With CCSD(T)//ωB97X-D3(BJ), we obtain for the gas-phase dissociation CoH(chd) → Co(chd) + H (chd: 1,3-cyclohexadiene) (remark: not checked against measurements; spin-contaminated; a ground state's spin is unsure) a ΔE_diss(0 K) of 3.14 eV.

Calculations on the gas-phase dissociation Y(allyl)3 → Y(allyl)2 + allyl with PBE0-D3(BJ)//ωB97X-D3(BJ) (remark: not checked against measurements) yield a ΔE_diss(0 K) of 3.02 eV.

Calculations on the gas-phase dissociation NbCl5(SMe2) → NbCl4(SMe2) + Cl with r²SCAN-D4//ωB97X-D3(BJ) (remark: not checked against measurements) yield a ΔE_diss(0 K) of 3.09 eV.

Calculations on the gas-phase dissociation SeH(NHtBu) → SeH + NHtBu with B2GP-PLYP-D3(BJ)//ωB97X-D3(BJ) (remark: not checked against measurements) yield a ΔE_diss(0 K) of 2.21 eV.

With CCSD(T)//ωB97X-D3(BJ), we obtain for the gas-phase dissociation SiF4(NHMe2) → SiF4 + HNMe2 (remark: not checked against measurements) a ΔE_diss(0 K) of 0.52 eV.

Calculations on the gas-phase dissociation Zr(OMe)4 → Zr(OMe)3 + OCH3 with CCSD(T)//ωB97X-D3(BJ) (remark: not checked against measurements) yield a ΔE_diss(0 K) of 4.93 eV.

Calculations on cleavage of the Ru(CO)2(NH3)–CO bond in gas-phase Ru(CO)3(NH3) with CCSD(T)//ωB97X-D3(BJ) (remark: not checked against measurements; some of this molecule's thresholds have a large triples correction) yield a ΔE_diss(0 K) of 1.58 eV.

Calculations on gas-phase GaCl2(hfac) → GaCl2 + hfac (hfac: hexafluoroacetylacetonato) with B2GP-PLYP-D3(BJ)//ωB97X-D3(BJ) (remark: not checked against measurements) yield a ΔE_diss(0 K) of 4.65 eV.

Calculations on the gas-phase dissociation Mg(EtCp)(NH2) → Mg(NH2) + EtCp with ωB97M-V//ωB97X-D3(BJ) (remark: not checked against measurements) yield a ΔE_diss(0 K) of 3.55 eV.

Calculations on the gas-phase dissociation SbCl3(SMe2) → SbCl3 + Me2S with PBE0-D3(BJ)//ωB97X-D3(BJ) (remark: not checked against measurements) yield a ΔE_diss(0 K) of 0.48 eV.

With CCSD(T)//ωB97X-D3(BJ), we obtain for cleavage of the Sb(CF3)–CF3 bond in gas-phase Sb(CF3)2 (remark: not checked against measurements) a ΔE_diss(0 K) of 2.12 eV.

Calculations on gas-phase Zr(i-Pr)Cl3 → ZrCl3 + i-Pr with CCSD(T)//ωB97X-D3(BJ) (remark: not checked against measurements) yield a ΔE_diss(0 K) of 2.75 eV.

With CCSD(T)//ωB97X-D3(BJ), we obtain for the gas-phase dissociation BMe2(CH2tBu) → BMe2 + CH2tBu (remark: not checked against measurements) a ΔE_diss(0 K) of 4.26 eV.

With CCSD(T)//ωB97X-D3(BJ), we obtain for the gas-phase dissociation BCpMe2 → BMe2 + Cp (remark: not checked against measurements) a ΔE_diss(0 K) of 3.71 eV.

Calculations on the gas-phase dissociation Hf(NHtBu)(OMe)3 → Hf(NHtBu)(OMe)2 + OCH3 with ωB97M-V//ωB97X-D3(BJ) (remark: not checked against measurements) yield a ΔE_diss(0 K) of 5.14 eV.

With ωB97M-V//ωB97X-D3(BJ), we obtain for the gas-phase dissociation CoCp(CO)(SMe2) → CoCp(SMe2) + CO (remark: not checked against measurements; a ground state's spin is unsure) a ΔE_diss(0 K) of 0.99 eV.

With ωB97M-V//ωB97X-D3(BJ), we obtain for the gas-phase dissociation CrCp(CO)(NO) → Cr(CO)(NO) + Cp (remark: not checked against measurements; spin-contaminated) a ΔE_diss(0 K) of 3.62 eV.

Calculations on the gas-phase dissociation Mo(CO)3(PH3) → Mo(CO)3 + PH3 with CCSD(T)//ωB97X-D3(BJ) (remark: not checked against measurements) yield a ΔE_diss(0 K) of 1.28 eV.

With ωB97M-V//ωB97X-D3(BJ), we obtain for the gas-phase dissociation MnCp(CO)(N2) → MnCp(N2) + CO (remark: not checked against measurements; a ground state's spin is unsure) a ΔE_diss(0 K) of 0.96 eV.

With PBE0-D3(BJ)//ωB97X-D3(BJ), we obtain for the gas-phase dissociation Nb(O)HEt2 → Nb(O)Et2 + H (remark: not checked against measurements) a ΔE_diss(0 K) of 2.91 eV.

With PBE0-D3(BJ)//ωB97X-D3(BJ), we obtain for the gas-phase dissociation SeCl(OtBu) → Se(OtBu) + Cl (remark: not checked against measurements) a ΔE_diss(0 K) of 2.67 eV.

With PBE0-D3(BJ)//ωB97X-D3(BJ), we obtain for the gas-phase dissociation RuH(hfac)(CO)2 → Ru(hfac)(CO)2 + H (hfac: hexafluoroacetylacetonato) (remark: not checked against measurements) a ΔE_diss(0 K) of 2.73 eV.

With ωB97M-V//ωB97X-D3(BJ), we obtain for the gas-phase dissociation TaCl3(OiPr)2 → TaCl3(OiPr) + OiPr (remark: not checked against measurements) a ΔE_diss(0 K) of 4.28 eV.

With r²SCAN-D4//ωB97X-D3(BJ), we obtain for the gas-phase dissociation TiEt4 → TiEt3 + C2H5 (remark: not checked against measurements) a ΔE_diss(0 K) of 2.48 eV.